DFT results

When the band of the O-H stretch of OH bonded to Y (one mode per cell) at the reacting site before the step Y-O-H* + HfCl4 → Y-O-HfCl3* + HCl (earlier: YCp3 binds at O-H and loses Cp as CpH, then H2O replaces the grafted group's Cp with OH, releasing CpH (twice)) on hydroxylated α-cristobalite SiO₂(101) (single silanols, 4.9 OH/nm²) (1.6 nm² supercell) is calculated with DFT (PBEsol) (remark: one OH had gained or lost an atom beforehand, which the equation doesn't show), the ⟨d⟩ of the stretching bonds is 0.964 Å.